Calculations on an isolated slab with 6 metal-atom layers built from bulk P42/nmc ZrO₂ in the (001) orientation (indexed on a 3.6 × 3.6 × 5.2 Å cell, in-plane lattice relaxed, with areas as cut, bare) with r2SCAN+rVV10 (remark: not checked against measurements; the film left that phase as it relaxed, and what it became depends on the search) yield a layer-averaged bond length for cation layer 1 (layer 1 outermost, both faces averaged) of 2.074 angstrom, a layer-averaged bond length for cation layer 2 (layer 1 outermost, both faces averaged) of 2.126 angstrom and a layer-averaged bond length for cation layer 3 (layer 1 outermost, both faces averaged) of 2.139 angstrom.